First-principles data

When interstitial Mg in InGaZnO4 (P2/m) (with its cations ordered, in the lowest form on its migration path) is calculated with HSE06 (remark: not checked against measurements), the minimum principal component of the elastic dipole tensor, charge state +2, Fermi level at the valence band maximum (positive for expansion) is 7.2 eV, the intermediate principal value of the elastic dipole tensor (positive = expansive) for charge state +2, Fermi level at the VBM is 14.5 eV and the maximum principal elastic dipole, charge +2, E_F − E_VBM = 0 (positive for expansion) is 32.0 eV. We ran PBEsol on the band of the O-H stretch of OH bonded to Hf and Si (one mode per cell) at the reacting site after the step O-HfCl3* + H2O → O-HfCl2(OH)* + HCl (earlier: HfCl4 binds at O-H and loses Cl as HCl) on α-cristobalite SiO2(101) with 4.9 single silanols per nm² (1.6 nm² cell) (remark: not checked against measurements; the product may have lower forms; rough, from few k-points) and found that its I_IR per cell (in-plane, x + y) is 170 km/mol.